First-principles data

Compound & Symmetry & Functional & Remark & Total energy minus that of the Cm configuration in which 68% of pairs are unlike [meV atom⁻¹] \\
\hline
Al2 Cu2 Hg1 S5 & Cc & r²SCAN & doubtful: it includes the strain energy of another functional's geometry & 30.99 \\